Ir adatom (single) on Ir(111), top layer Ir_3Pt in composition was studied in RPBE (remark: not checked against measurements; the added element's arrangement is assumed), where its hopping diffusion barrier E$_{hop}$ along the lowest-barrier direction equals 0.875 eV.
The band of the Si-H stretch of SiH bonded to three Si (one mode per cell) at the reacting site after the step Si-H* + HfCp(NMe2)3 → Si-Hf(C5H5)(NMe2)2* + HNMe2 on dimerized Si(100) slab (2×1 reconstruction, one terminal H per dimer atom) (1.2 nm² per periodic cell) was studied in r2SCAN+rVV10 (remark: the product may have lower forms), where its wave number (harmonic) equals 2136 cm⁻¹, its band position with Morse anharmonic correction equals 2055 cm⁻¹ and its harmonic wavenumber with deuterium substituted for hydrogen equals 1536 cm⁻¹.
A neutral Sn atom on Si's site in clean (111) surface of silicon in its 2×2 adatom reconstruction (in-plane supercell area 1.54 nm²) was studied in r2SCAN+rVV10, where its mean length of the Sn atom's bonds to the host (in an adatom's place) equals 2.75 Å, its mean length of the Sn atom's bonds to the host (in the top atomic layer (a site that bears an adatom)) equals 2.63 Å, its mean length of the Sn atom's bonds to the host (in the top atomic layer (a threefold site)) equals 2.62 Å, its average tin–host bond length (tin in the second atomic layer) equals 2.59 angstrom, its bond length averaged over all bonds from a third-atomic-layer Sn atom to the host lattice equals 2.56 angstrom and its mean bond length ⟨d(Sn–host)⟩ for Sn at a site in the 6th atomic layer equals 2.53 angstrom.
the gas-phase dissociative ionization e⁻ + Al(hfac) → Al⁺ + hfac + 2 e⁻ (hfac: hexafluoroacetylacetonato) was studied in ωB97M-V//ωB97X-D3(BJ) (remark: not checked against measurements), where its 0 K thermochemical limit for the reaction equals 11.00 eV.
The Ge–vacancy pair (Ge$_{\mathrm{Mo}}$–V$_{\mathrm{Mo}}$) in molybdenum (Mo) (minimum-energy geometry along the jump path) was studied in r²SCAN (remark: the same calculation in PBEsol missed its lab check), where its relaxation volume equals -7.1 Å³.
Within rev-vdW-DF2//r2SCAN+rVV10, the reaction La* + 3 F* + 2 HI(g) → La vacancy + LaFI2(g) + 2 HF(g) at a top La atom (originally bonded to 9 F) on LaF$_{3}$(0001) (1.33 nm² slab cell) (remark: r2SCAN+rVV10 missed its lab check on which materials etch) is found to have an overall reaction energy per removed atom of 5.60 eV.
BCl(AsH$_{3}$)⁺ → Cl⁺ + B(AsH$_{3}$) in the gas phase was studied in ωB97M-V//ωB97X-D3(BJ) (remark: not checked against measurements), where its D(0 K) equals 10.77 eV.
Within r2SCAN-D4//PBE0-D3(BJ), the gas-phase reaction AsH2(NEtMe) → AsH + HNEtMe (remark: not checked against measurements) is found to have a ΔH$_{rxn}$ at 298 K of 121.3 kJ/mol.
The reaction O-H* + HfCp(OMe)3 → O-Hf(OMe)3* + CpH (HfCp(OMe)3 = (cyclopentadienyl)trimethoxohafnium) on amorphous Al2O3 with 7.2 OH per nm² (1.11 nm² cell, gas at 10 Pa) was studied in transition-state theory on r2SCAN+rVV10 (remark: this method missed its lab check on sticking probabilities; a higher saddle may lie on the way; a lower path may exist; crowded by its periodic images; one patch of a glass that a learned potential made; other bonds change too; the slab has a lower form; with estimated vibrations), where its base-10 logarithm of the Arrhenius A factor for reaction from the adsorbed precursor state in s⁻¹ at 250 °C equals 13.1 and its log k (base 10, k in s⁻¹) for the surface reaction from the adsorbed state at 250 °C equals 3.1.
Within LDA, TiO$_{2}$ in the rutile structure with Al on 1 of the Ti sites and H on 1 of the interstitial sites in 8 formula units (lowest-energy config. found, (110) film strained to match MoO$_{2}$, s.g. P1, ideal rutile axes a ≤ b) (remark: the same calculation in r2SCAN+rVV10 missed its lab check; r2SCAN+rVV10 missed a lab check of how strain shifts anatase's soft mode; undoped rutile TiO2 comes out much too soft) is found to have a frequency of the a-polarised soft phonon of 156 cm⁻¹, a frequency of the soft mode polarized along b of 179 cm⁻¹, a soft-mode frequency along the c axis of 126 cm⁻¹, a relative contribution of the soft mode to the lattice dielectric constant along a of 0.11, a ratio of the soft-mode dielectric strength to the ionic permittivity along b of 0.22 and a proportion of the ionic dielectric response along c arising from the soft phonon of 0.20.
a single gas-phase pair of neutral Li and S atoms (lowest state identified, atoms colliding head-on, vs. initial relative kinetic energy) was studied in scalar-relativistic Hartree-Fock (remark: not checked against measurements), where its apsis of the collision at 1000 eV equals 0.2222 angstrom and its apsis of the collision at 3000 eV equals 0.1158 angstrom.
Within ωB97X-D3(BJ), gaseous WO2Me⁺ (singlet, cation of: methyldioxotungsten) is found to have a center-to-ligand W-O separation of 1.666 angstrom, an internuclear separation R(W–C) of 2.064 angstrom, a ∠C–W–O of 101 ° and a ∠O–W–O of 104 °.
An O atom (in CH3O3S; bonded to S; one of 2 alike) of the adsorbed product of the step OH* + MeSO3H → O3SMe* + H2O on a-SiO$_{2}$ (4.1 OH/nm²) (adsorbate coverage of 0.69 per nm²) was studied in PBEsol ΔSCF on r2SCAN+rVV10 geometries (remark: not checked against measurements; one small patch, and a learned potential made the glass; the surface is metastable, as it has a lower form; the product may have lower forms), where its O 1s binding energy shift relative to O bonded to S in gas-phase methanesulfonic acid equals -0.27 eV.
Within r2SCAN+rVV10, rock salt AlN with Gd on 25% of the cation sites (stress-free, one quasi-random Al36Gd12N48 cell) is found to have an ECN(Al) of 4.9, a mean interatomic distance from Al to its bonded neighbors of 2.015 angstrom, an ECN(Gd) of 5.5, a mean interatomic distance from Gd to its bonded neighbors of 2.349 angstrom, an ECN(N) of 4.4 and a mean interatomic distance from N to its bonded neighbors of 2.051 angstrom.
Within ωB97M-V/C-PCM//B3LYP-D4, Si nitride Si-N scission by HCl (SiF$_{3}$-NHSiH$_{3}$ cluster, aqueous phase) (microsolvated by 3 additional H2O, c(preassociated etchant) = 1 mol/L, competing associative path, not the lowest path found) (remark: this method missed its lab check; ωB97M-V's Si-N barriers are far below those from measured etch rates) is found to have a Δ‡G at 25 °C (greatest increase from the reactants or any preceding local minimum) of 76.3 kJ/mol.
Within optB86b-vdW on r2SCAN geometries, a Co substitutional on Si (Co$_{\mathrm{Si}}$) in pentatitanium trisilicide (Ti$_{5}$Si$_{3}$) (P6$_{3}$/mcm) (remark: not checked against measurements) is found to have a heat of solution of cobalt (references: bulk Co and bulk Si) of 1.86 eV.